Calculated properties

AsSbSnZn (R3m, rhombohedral) / PET-MAD-S 1.6 (machine-learned potential) / bulk modulus B0: 47 GPa
fluorite zirconia / r2SCAN+rVV10 / bulk modulus B0: 262 GPa; vs expt.: ZrO2 (cubic, Fm-3m): bulk modulus = 239 GPa (film, nanostructure, nanocrystalline, 5-10 nm grains, stabilizer-free, derived from indentation, nanoindentation)
AgAlF6KRb (F-43m, cubic) / PBEsol / bulk modulus B0: 55 GPa
AsGa2In2P3 (Cmm2, orthorhombic) / MACE-MPA-0 (machine-learned potential) / bulk modulus B0: 70 GPa